{"formula": "HCOOH(ads) → COOH(ads) + H(ads) on Mo(110) at an O precoverage of 6.2 nm⁻²", "case": "1.12 nm² cell", "xc": "harmonic transition-state theory on rev-vdW-DF2", "remark": "this method missed its lab check on clean surfaces' barriers; the barrier may be too high, as the path starts above the reactants' lowest state; the layer rearranges into a higher form than its reference, and a lower one may exist", "lg(k_rev/s⁻¹) at 300 °C, site-normalised, unit coverages": 5.6}
{"formula": "N–Si bond scission of SiN* to N* + Si* over the Si termination of tetragonal WSi2(112)", "xc": "harmonic transition-state theory on RPBE//rev-vdW-DF2", "remark": "the saddle has no imaginary mode on a rigid slab", "lg(k_rev/s⁻¹) at 300 °C, site-normalised, unit coverages": 8.0}